Compound, Space group, Case, Functional, Remark, Result
4H-SiC, P63mc, "C on Si's site next to interstitial O, in its lowest form at each charge", HSE, not checked against measurements, lowest principal elastic dipole moment at charge 0 (positive sign: defect expands the lattice) -12.6 eV; median of the three elastic dipole tensor eigenvalues for the defect with charge 0 (positive when the crystal tends to expand) -7.0 eV; largest principal value of the elastic dipole tensor in charge state 0 (positive for lattice expansion) 15.1 eV
clean W(110) surface, -, "MoCl5 adsorbed on a full inhibitor layer of 1,3-dimethylimidazol-2-ylidene (bound by IMe → C5H7N2* + ½ H2; 3.4 per nm²), less one molecule per cell,, cell footprint 1.48 nm²", rev-vdW-DF2//r2SCAN+rVV10, not checked against measurements, "adsorption energy of the intact molecule, negative when bound -3.75 eV"
Br atom loss from gaseous NBr3 to form NBr2, -, -, CCSD(T)//ωB97X-D3(BJ), not checked against measurements, "bond strength (BDE, 0 K) 1.18 eV"
a-HfO2 (6.7 OH/nm²), -, "HfCl4 adsorbed on a full inhibitor layer of butanethiol (bound by BuSH + OH* → C4H9S* + H2O; 3.3 per nm²), cell footprint 1.19 nm²", r2SCAN+rVV10, one patch of a glass that a learned potential made, "closest Cl···H contact, Cl of the molecule to H of the surface 2.21 angstrom; closest Hf···O contact, Hf of the molecule to O of the surface 2.51 angstrom; d(Hf_mol···S_inh), shortest 2.61 angstrom; precursor Hf height above the top non-hydrogen atom of the undisturbed layer -2.6 angstrom; net molecular charge in the adsorbed state (Bader partitioning) -0.16 e"
single gas-phase pair of neutral O and Ru atoms, -, "head-on approach along the lowest potential curve found, at the stated c.m. energy", scalar-relativistic LDA, not checked against measurements, r_min(E = 1000 eV) 0.4418 angstrom; r_min(E = 3000 eV) 0.2886 angstrom
"tetragonal (P42/nmc) phase of HfO2 doped with Dy on 12.5% of cation sites, with 3.12% of the O sites vacant for charge compensation", -, "zero stress, one Hf28Dy4O62 special quasirandom structure (SQS)", r2SCAN+rVV10, "the tetragonal cell is distorted, and is tetragonal only on average", V per cation 33.45 Å³
rhombohedral antimony telluride, No. 166, "interstitial As atom (As_i), growth conditions chosen to minimise the dopant's formation energy, As chemical potential 0 eV referenced to the element", r2SCAN+rVV10 with HSE06 band edges, an unsure finite-size correction; a lower state may be missing; not checked against measurements, charge-state -1 formation energy (E_F at the VB maximum) 1.97 eV; charge-state -3 formation energy (E_F at the VB maximum) 3.31 eV; defect formation energy at mid-gap 1.75 eV
SiGe (F-43m) with Bi on 1.56% of the Ge sites (3.7×10²⁰ cm⁻³), -, "ordered alloy, periodic array of neutral dopants, at the undoped r2SCAN lattice, no spin-orbit coupling", TASK on r2SCAN geometries, the same calculation in HSE06 missed its lab check, optical effective mass of the undoped host in the rigid-band approximation at the same electron concentration 0.323 mₑ; rigid-band unscreened plasma energy of the pristine host at equal electron density 1.25 eV
single gas-phase pair of neutral Ca and Hg atoms, -, "lowest-lying state found, unrestricted orbitals", scalar-relativistic r2SCAN, -, N↑ − N↓ at 0.7 Å separation 2; N↑ − N↓ at 0.8 Å separation 2; N↑ − N↓ at 0.9 Å separation 2; N↑ − N↓ at 1 Å separation 2; N↑ − N↓ at 1.1 Å separation 2; N↑ − N↓ at 1.2 Å separation 2
amorphous phase of InGaZnO4 (3 K/ps quench), -, "O atom (of a hydroxyl; neighbours Ga at 1.94 Å (which has 4 O), In at 2.29 Å (5 O), In at 2.59 Å (6 O); H at 0.976 Å; 0.98 Å from the defect) at an O vacancy holding two H (charge +2; as one H on metal and a hydroxyl; the missing O was bonded to 2 In, 1 Ga and 1 Zn; nearest metals Ga at 1.9 Å, Zn at 2.1 Å, In at 2.3 Å, In at 2.5 Å and Zn at 3.3 Å)", LAK on r2SCAN geometries, "such values missed their lab check; a learned potential made the glass; the sign means little, as η is near 1", C_Q(¹⁷O) -5.88 MHz; EFG asymmetry parameter η 0.79
In grain boundary diffusion along the Σ9 (221)[1-10] symmetric tilt boundary in fcc Cu, -, -, r²SCAN, this method missed its lab check, segregation energy referenced to the solute's lowest-energy site in bulk Cu (negative values favor segregation) -0.46 eV
O-vacancy defect near the interface of an amorphous HfO2 film on amorphous In3GaZn2O8, -, "interface 1, depth 3.3 Å into a-HfO2, first shell of 4 Hf, Fermi energy at the a-In3GaZn2O8 VBM, molecular O2 as reference", HISS, one site in one model; a nearby site is lower; a lower state of another sort isn't counted; includes a wider rearrangement of the stack; not converged with the cell's size; a lower structure may be missing; not checked against measurements, formation energy of the +2 charge state -2.12 eV
gas-phase reaction [Y(SMe)3]2 → 2 Y(SMe)3, -, -, a collision-limit estimate on ωB97M-V//PBE0-D3(BJ), not checked against measurements, upper bound on log10(k∞/s⁻¹) at 200 °C -13.4; upper bound on log10(k∞/s⁻¹) at 300 °C -7.6; upper bound on log10(k∞/s⁻¹) at 400 °C -3.7
"methylated amorphous SiO2 (a model of SiOCH), with 2.8 Si-CH3 and 1.4 OH per nm²", -, "reaction O-H* + Ru(acac)3 → O-Ru(acac)2* + Hacac (Ru(acac)3 = tris(acetylacetonato)ruthenium) at a full inhibitor layer of (dimethylamino)trimethylsilane (bound by SiMe3(NMe2) + H* → SiC3H9* + C2H7N; 0.7 per nm²), 1.45 nm² cell", r2SCAN+rVV10, not checked against measurements; one patch of a glass that a learned potential made; the separated products may be too high; the slab may have a lower form, ΔE_rxn (separated reactants → separated products) 1.35 eV
gas-phase ion-pair formation e⁻ + SnMe3(NHtBu) → SnMe3⁻ + NHtBu⁺ (rearranged) + e⁻, -, -, r2SCAN-D4//ωB97X-D3(BJ), not checked against measurements, thermochemical threshold at 0 K 6.31 eV
"trisilylamine adsorbed on Ge(100)-(2×1), with one H on each dimer atom", -, "coverage 0.78 per nm², intact", rev-vdW-DF2//r2SCAN+rVV10, not checked against measurements, binding energy to the surface (negative if bound) -0.41 eV
single gas-phase pair of neutral Cu and Kr atoms, -, "zero of energy at infinitely separated atoms, lowest electronic state obtained", scalar-relativistic LDA, not checked against measurements, potential energy of interaction with the atoms 0.6 Å apart 931.1 eV; potential energy of interaction with the atoms 0.7 Å apart 537.9 eV; potential energy of interaction with the atoms 0.8 Å apart 302.2 eV; potential energy of interaction with the atoms 0.9 Å apart 176.7 eV; potential energy of interaction with the atoms 1 Å apart 107.5 eV; potential energy of interaction with the atoms 1.1 Å apart 67.24 eV
one Xe atom on free-standing monolayer h-BN with a ten-atom hole (two fused rings) whose 8 rim atoms each carry one H, -, "the relaxed defect's two sides differ, and one is called the upper, in its physisorption well on the upper side", r2SCAN+rVV10, -, height above the sheet's mid-plane 2.59 Å; in-plane distance from the defect centre 0.41 angstrom; Bader charge on Xe 0.01 e; shortest guest–sheet Xe–H distance 3.41 angstrom; shortest guest–sheet Xe–N distance 3.94 angstrom; largest shift in position of a sheet atom 0.20 angstrom
rutile TiO2 with 1 Bi for Ti and 1 Ta for Ti in 8 formula units, -, "lowest arrangement found, stress-free, space group Cm, the ideal rutile cell's axes a ≤ b, single domain at 0 K and fixed strain", GGA-PBEsol, "the same calculation in r2SCAN+rVV10 missed its lab check; the cell is polar, so this may be a frozen ferroelectric's response; undoped rutile TiO2 comes out much too soft", "smallest principal static dielectric constant ε_s,min 28.1; middle eigenvalue of ε_static 64.3; largest principal static dielectric constant 78.6"
amorphous hydrogenated silicon with 10 at.% hydrogen content (simulated as H12Si108), -, "reaction Si-Si + HF → Si-F + H-Si of one molecule with one Si-Si bond, at one 2.45 Å bond selected for its low-energy transition state, attacked Si coordinated to 4 Si, leaving Si to 4 Si at 102°, 114° and 118° to that bond", rev-vdW-DF2 on r2SCAN+rVV10 geometries, the same calculation in r2SCAN+rVV10 missed its lab check on reaction energies; a learned potential made the glass; some cells of the glass have a lower form, reaction energy relative to the gas-phase molecule and the pristine glass (negative = exothermic) -0.54 eV
amorphous Al2O3 with 7.2 OH per nm², -, "MoCl5 adsorbed on a full inhibitor layer of 1-octanethiol (bound by OctSH + OH* → C8H17S* + H2O; 4.5 per nm²), less one molecule per cell,, 1.11 nm² cell", r2SCAN+rVV10, not checked against measurements; includes a rearrangement of the surface; one patch of a glass that a learned potential made; the slab has a lower form, "adsorption energy of the intact molecule, negative when bound -1.39 eV"
film of ZrO2 on SiO2-covered Si(001), -, O atom (bonded to 2 Si at 1.61 to 1.64 Å with an angle of 125°; 2.3 Å into the amorphous SiO2 from the SiO2/ZrO2 interface nearest the channel's lower face) in a stack, HSE06 ΔSCF, atoms' shifts narrowly missed their lab check; one small model of the interface, O 1s binding energy minus its mean inside the amorphous SiO2 on the top side of the channel -0.20 eV
first transition state in the aqueous cleavage of the Si-O bond of Si(CH3)2(OH)-OSi(OH)3 (a cluster model of a low-k organosilicate) by HF, -, "3 further explicit waters, etchant at 1 mol/L, associative path; at this point: Si-F forms", B3LYP-D4/C-PCM, -, Si–O distance to the leaving group 1.723 angstrom; imaginary frequency (absolute value) 143 1/cm; forming Si–F bond distance 2.233 angstrom; entering group–reaction centre–leaving group angle 170 °
gas-phase oxidative addition Rh(MeCp) + HI → RhH(MeCp)I, -, -, PW6B95-D3(BJ)//ωB97X-D3(BJ), the same calculation in ωB97M-V missed its lab check on transition metals' reaction enthalpies, heat of reaction ΔH at 298 K -232.3 kJ/mol
"HfO2:V,N (Pbcn, V cation fraction 3.12%, N anion fraction 1.56%)", -, "zero stress, one Hf31VO63N special quasirandom structure (SQS)", GGA-PBEsol, not checked against measurements, "energy difference from the polar Pca2_1 phase, E − E(Pca2_1) 49.8 meV per formula unit"
amorphous In-Zn oxide (In:Zn = 1:5), -, metal with the most spin at interstitial H (charge 0; with a neutral H atom or a hole on O), r²SCAN, a learned potential made the glass; the isotropic part lacks core polarization; such forms are almost never the stable ones; some sites aren't minima in HSE06; some sites ionize in HSE06, isotropic ⁶⁷Zn hyperfine coupling (mean over 10 sites where that is Zn) -32.0 MHz; isotropic ⁶⁷Zn hyperfine coupling (lowest of 10 sites where that is Zn) -52.0 MHz; isotropic ⁶⁷Zn hyperfine coupling (highest of 10 sites where that is Zn) 2.0 MHz; scatter (1σ) of the isotropic ⁶⁷Zn hyperfine coupling (over 10 sites where that is Zn) 17 MHz
uncoated Cu2O(111) substrate, -, "ordered monolayer of the carboxylic acid C13H26O2 (R-COOH → RCOO* + H*, R = dodecyl, H* on a surface anion)", rev-vdW-DF2, "not checked against measurements; a non-stoichiometric surface may be more stable; a small difference, which magnifies errors; at one density or more, not every molecule is bonded to the surface; at one density or more, protons moved, so the layer isn't quite the equation's product; at one density or more, includes a rearrangement of the surface", "reaction energy ΔE_r per molecule inserted into the monolayer (from 3.23 to 4.84 molecules/nm², negative if downhill) -1.8 eV"
Cu2O(100) with 5.6 bridging OH per nm² (a model of copper's native oxide) versus amorphous SiO2 with 4.1 OH per nm², -, "initial uptake of HfI4 with no inhibitor, precursor at 10 Pa", transition-state theory on r2SCAN+rVV10 (no better than guessing on published processes), "this method missed its lab check on sticking probabilities; first steps on ideal surfaces, not a film's selectivity; one patch of a glass that a learned potential made; the reference surface relaxed to a lower form; the slab has a lower form; this approach missed its lab check on selectivity; uptake on oxidised Cu may be too high", log10 of the uptake rate on oxidised Cu over that on SiO2 at 150 °C 0.0; log10 of the uptake rate on oxidised Cu over that on SiO2 at 250 °C 0.0; log10 of the uptake rate on oxidised Cu over that on SiO2 at 350 °C 0.0
wurtzite AlN with La on 8.33% of the cation sites, -, "(0001) film at -2% biaxial strain, one quasi-random Al44La4N48 cell, single domain", r2SCAN+rVV10, this method missed its lab check, "d33,f along the film normal 3.07 pm/V"
bare Ta(110) surface, -, "ordered monolayer of the thiol C4H10S (R-SH → RS* + ½ H2, R = butyl), 5.21 molecules per square nanometre, with 2 in the computational cell", optB88-vdW on rev-vdW-DF2 geometries, not checked against measurements, reaction energy per molecule relative to the uncoated surface and gas-phase molecules (negative = favorable) -2.89 eV
single Cu adatom on Co(0001) with 0.25 ML Ag substituted into the top layer, -, -, transition-state theory on r2SCAN+rVV10 with RPBE's prefactor, not checked against measurements; the added element's arrangement is assumed, Γ_hop per path in the easiest direction at 25 °C 84000 s⁻¹; Γ_hop per path in the easiest direction at 100 °C 2.6e+06 s⁻¹; Γ_hop per path in the easiest direction at 250 °C 1.3e+08 s⁻¹; Γ_hop per path in the easiest direction at 400 °C 1.1e+09 s⁻¹
reaction Ti(cyclo[CCHCHCHCH])(CH3)2(Cp)* → Ti(CH3)2(Cp)* + cyclo[CCHCHCHCH]* on N/Ti-terminated TiN(100), -, -, harmonic transition-state theory on r2SCAN+rVV10//rev-vdW-DF2, "the same calculation in rev-vdW-DF2 missed its lab check on barriers; a lower minimum than the products' lies just after the saddle; only an estimate, as no saddle converged", "common logarithm of the rate constant of the back reaction in s⁻¹ per site, at 300 °C and unit coverages 7.4"